{"formula": "cubic ordered Cd₀.₂₅Zn₀.₇₅Se", "sg": "#215", "case": "gap: G0W0, wavelength: 532, pitch: 239, height: 266", "xc": "r2SCAN+rVV10 with the gap of G0W0@r2SCAN, with independent particles", "n_film(532 nm)": 2.68, "k_film(532 nm)": 0.00}